Computed values

r²SCAN+rVV10 gives a rearranged form of amorphous Si3N4 with F and NH, after replacing 0.9 N per nm² by 3 F each (1.16 nm² cell) (remark: from a provisional projection; one patch of a glass that a learned potential made) an average Si-N back-bond ICOHP before surface modification (bonds that stay intact, surface Si that receives 1 added F) of -7.96 eV and an avg. ICOHP (Si–N back bonds, intact), after modification, surface Si bound to 1 added F of -8.28 eV.